At the r2SCAN ΔSCF on r2SCAN+rVV10 geometries level, a surface Mo atom (bonded to 2 O, H and 10 Mo; 1.1 Å below the adsorbate-free surface's top heavy atom; one of 2 alike) beside the adsorbed product of the step H2 → H* + H* (H2 dissociates at a bond to H) on Mo(110) with half a monolayer of O adsorbed at three-fold hollows in a (2×1) pattern (surface coverage 0.89 nm⁻²) (remark: the product may have lower forms) shows a Mo 3d5/2 binding energy (referenced to the Fermi level, calibrated to one measured line) of 228.30 eV, a Mo 3d5/2 binding energy shift relative to the substrate peak of 0.40 eV, a Mo 3d5/2 core-level shift excluding final-state screening, relative to the same line of the substrate of 0.52 eV and a final-state term of ΔEB(Mo 3d5/2) relative to the substrate peak of -0.12 eV.